TiTa₃Mo₄ (Cmm2) by PBE -> density of states N(E) averaged over approximately EF ± 0.2 eV 0.942 states/eV per atom
BiSbTe₂ (P3m1) by PBE+D3(BJ) -> formation enthalpy -0.1 eV atom⁻¹
La₂YAl₃O₉ (Cmmm), +3% biaxial strain in the (001) plane by revPBE -> computed minimum vertical band gap 3.187 eV
RuO2 (P42/mnm), -0.5% uniaxial strain along [001] by PBEsol (remark: without LO-TO splitting) -> maximum zone-center phonon frequency (no LO-TO splitting) 714 cm⁻¹ [experiment: unstrained RuO2 (rutile, P42/mnm): highest zone-centre phonon 715 cm⁻¹ (B2g, highest of Raman-active modes only, Raman scattering)]
KAsTe2 (P4/mbm) by LDA (remark: doubtful: it includes the strain energy of another functional's geometry) -> formation enthalpy -0.2 eV atom⁻¹
Sn₂SbVO₆ (Pmm2) by PBEsol (remark: doubtful) -> highest spin moment of any atom 0.552 μB
Al₃BSb₂As₂ (Pmm2) by SevenNet-0 (machine-learned potential) -> mean atomic volume 23 A^3/atom
cubic perovskite lead titanium oxide, at 8 GPa by HSE06 -> computed VBM–CBM gap 2.6 eV